DFT results

According to an independent-particle absorption spectrum (r²SCAN, shifted to HSE06's gap), orthorhombic BaY₂Te₄ in Pnma, #62 (gap: HSE06, wavelength: 750, thickness: 500) has a calculated absorption onset offset E_onset − Eg of 0.72 eV, a RI at 750 nm of 2.91 and a refractive-index anisotropy at 750 nm of 0.083.

According to an independent-particle absorption spectrum (r²SCAN, shifted to HSE06's gap), tetragonal MgGa₂SnN₄ in I-42m, #121 (gap: HSE06, wavelength: 532, thickness: 500) has a calculated absorption onset offset E_onset − Eg of 0.02 eV, a RI at 532 nm of 2.49 and a refractive-index anisotropy at 532 nm of 0.000.